Simulation summary

- gas-phase ion-pair formation e⁻ + nBuSH → CH2CH2SH⁻ (as loosely held pieces) + C2H5⁺ + e⁻, parent molecule: 1-butanethiol: PBE0-D3(BJ)//ωB97X-D3(BJ) (remark: not checked against measurements) thermochemical threshold energy at 0 K 9.92 eV
- gas-phase EI fragmentation pathway B(OH)2 + e⁻ → [B(OH)]⁺ + OH + 2e⁻: PBE0-D3(BJ)//ωB97X-D3(BJ) (remark: not checked against measurements) thermochemical threshold energy at 0 K 13.87 eV
- gas-phase dissociative ionization e⁻ + LaMe2(OH) → LaMe2 + OH⁺ + 2 e⁻: ωB97M-V//ωB97X-D3(BJ) (remark: not checked against measurements) thermochemical threshold energy at 0 K 18.38 eV
- electron-attachment-induced fragmentation of vapor-phase PHBr into PBr⁻ and neutral H: PBE0-D3(BJ)//ωB97X-D3(BJ) (remark: not checked against measurements) thermochemical threshold energy at 0 K 1.76 eV
- gas-phase dissociative electron attachment e⁻ + Co(CO)(NO)(CNMe) → Co(CO)(CNMe)⁻ + NO, CNMe: methyl isocyanide: r2SCAN-D4//ωB97X-D3(BJ) (remark: not checked against measurements; a ground state's spin is unsure) thermochemical threshold energy at 0 K 1.55 eV
- gas-phase ion-pair formation e⁻ + HfH(iPr)3 → Hf(iPr)3⁺ (rearranged) + H⁻ + e⁻: B2GP-PLYP-D3(BJ)//ωB97X-D3(BJ) (remark: not checked against measurements) thermochemical threshold energy at 0 K 7.91 eV
- breakup of a free C(OH) molecule into atomic carbon and OH⁻ on electron capture: PBE0-D3(BJ)//ωB97X-D3(BJ) (remark: not checked against measurements) thermochemical threshold energy at 0 K 4.06 eV
- gas-phase dissociative electron attachment e⁻ + Cu(hfac)(vtms) → Cu(vtms)⁻ (as loosely held pieces) + hfac, hfac: hexafluoroacetylacetonato, vtms: vinyltrimethylsilane: B2GP-PLYP-D3(BJ)//ωB97X-D3(BJ) (remark: not checked against measurements) thermochemical threshold energy at 0 K 4.59 eV
- the gas-phase dissociative ionization e⁻ + SnHI2 → SnHI⁺ + I + 2 e⁻: PBE0-D3(BJ)//ωB97X-D3(BJ) (remark: not checked against measurements) thermochemical threshold energy at 0 K 10.10 eV
- electron-impact polar dissociation of ScH gas to H⁻ + Sc⁺: r2SCAN-D4//ωB97X-D3(BJ) (remark: not checked against measurements; a ground state's spin is unsure; an electronic state is unsure) thermochemical threshold energy at 0 K 8.01 eV
- gas-phase dissociative ionization e⁻ + ZnEtBr → ZnEt⁺ + Br + 2 e⁻: B2GP-PLYP-D3(BJ)//ωB97X-D3(BJ) (remark: not checked against measurements) thermochemical threshold energy at 0 K 10.97 eV
- electron-impact ion-pair formation from gas-phase GeClI3 giving GeClI2⁺ and I⁻: ωB97M-V//ωB97X-D3(BJ) (remark: not checked against measurements) thermochemical threshold energy at 0 K 7.21 eV
- the gas-phase ion-pair formation e⁻ + GeMe3(OtBu) → GeMe3⁺ + OtBu⁻ + e⁻: PBE0-D3(BJ)//ωB97X-D3(BJ) (remark: not checked against measurements) thermochemical threshold energy at 0 K 8.42 eV
- electron-attachment-induced fragmentation of vapor-phase PbCl2 into PbCl⁻ and neutral Cl: B2GP-PLYP-D3(BJ)//ωB97X-D3(BJ) (remark: not checked against measurements) thermochemical threshold energy at 0 K 2.19 eV
- the gas-phase ion-pair formation e⁻ + B(vinyl)3 → B(vinyl)2⁺ + C2H3⁻ + e⁻: r2SCAN-D4//ωB97X-D3(BJ) (remark: not checked against measurements) thermochemical threshold energy at 0 K 10.17 eV
- the gas-phase dissociative ionization e⁻ + Mo(EtCp)(CO)(NO) → Mo(EtCp)(NO)⁺ + CO + 2 e⁻: r2SCAN-D4//ωB97X-D3(BJ) (remark: not checked against measurements; the double hybrid and the other functionals disagree) thermochemical threshold energy at 0 K 8.50 eV
- process LaOCl(g) + e⁻ → LaO(g) + Cl⁺(g) + 2e⁻: ωB97M-V//ωB97X-D3(BJ) (remark: not checked against measurements) thermochemical threshold energy at 0 K 17.99 eV
- the gas-phase dissociative ionization e⁻ + PtBr(CO)2 → Pt(CO)2 + Br⁺ + 2 e⁻: PBE0-D3(BJ)//ωB97X-D3(BJ) (remark: not checked against measurements) thermochemical threshold energy at 0 K 13.48 eV
- gas-phase DEA reaction SeOF3 + e⁻ → SeF3 + O⁻: r2SCAN-D4//ωB97X-D3(BJ) (remark: not checked against measurements) thermochemical threshold energy at 0 K 1.42 eV
- the gas-phase dissociative ionization e⁻ + CuF(NH2) → Cu(NH2)⁺ + F + 2 e⁻: B2GP-PLYP-D3(BJ)//ωB97X-D3(BJ) (remark: not checked against measurements; the double hybrid and the other functionals disagree) thermochemical threshold energy at 0 K 11.37 eV
- the gas-phase dissociative electron attachment e⁻ + RuBr4 → RuBr3 + Br⁻: CCSD(T)//ωB97X-D3(BJ) (remark: not checked against measurements) thermochemical threshold energy at 0 K -1.23 eV
- the gas-phase dissociative ionization e⁻ + SbMe → Sb + CH3⁺ + 2 e⁻: PBE0-D3(BJ)//ωB97X-D3(BJ) (remark: not checked against measurements) thermochemical threshold energy at 0 K 12.10 eV
- the gas-phase dissociative electron attachment e⁻ + SnMe2I → SnMeI⁻ + CH3: ωB97M-V//ωB97X-D3(BJ) (remark: not checked against measurements) thermochemical threshold energy at 0 K 0.03 eV
- gas-phase dissociative electron attachment e⁻ + MoCl4(NEt2) → MoCl3(NEt2)⁻ + Cl: ωB97M-V//ωB97X-D3(BJ) (remark: not checked against measurements; far from the other functionals) thermochemical threshold energy at 0 K -0.01 eV
- the gas-phase ion-pair formation e⁻ + HfCl3(NiPr2) → HfCl2(NiPr2)⁺ (rearranged) + Cl⁻ + e⁻: ωB97M-V//ωB97X-D3(BJ) (remark: not checked against measurements) thermochemical threshold energy at 0 K 7.91 eV
- process NHBr(g) + e⁻ → NH(g) + Br⁺(g) + 2e⁻: CCSD(T)//ωB97X-D3(BJ) (remark: not checked against measurements) thermochemical threshold energy at 0 K 13.77 eV
- the gas-phase dissociative electron attachment e⁻ + MnO3 → MnO2⁻ + O: r2SCAN-D4//ωB97X-D3(BJ) (remark: not checked against measurements; the double hybrid and the other functionals disagree) thermochemical threshold energy at 0 K 2.34 eV
- gas-phase dissociative electron attachment e⁻ + P(NMe2) → P⁻ + NMe2: B2GP-PLYP-D3(BJ)//ωB97X-D3(BJ) (remark: not checked against measurements) thermochemical threshold energy at 0 K 2.12 eV
- gas-phase electron–CHClI collision process yielding the CClI⁺ fragment ion, a neutral H atom and 2 free electrons: B2GP-PLYP-D3(BJ)//ωB97X-D3(BJ) (remark: not checked against measurements) thermochemical threshold energy at 0 K 12.22 eV
- the gas-phase ion-pair formation e⁻ + InCl2(OSiMe3) → InCl(OSiMe3)⁺ + Cl⁻ + e⁻: PBE0-D3(BJ)//ωB97X-D3(BJ) (remark: not checked against measurements) thermochemical threshold energy at 0 K 7.61 eV
- gas-phase dissociative ionization e⁻ + Zn(OH)(hfac) → Zn(hfac) + OH⁺ + 2 e⁻, hfac: hexafluoroacetylacetonato: ωB97M-V//ωB97X-D3(BJ) (remark: not checked against measurements) thermochemical threshold energy at 0 K 17.08 eV
- EI fragmentation MoBr(CO)3 + e⁻ → [CO]⁺ + MoBr(CO)2 + 2e⁻ (gas phase): B2GP-PLYP-D3(BJ)//ωB97X-D3(BJ) (remark: not checked against measurements; a ground state's spin is unsure) thermochemical threshold energy at 0 K 16.16 eV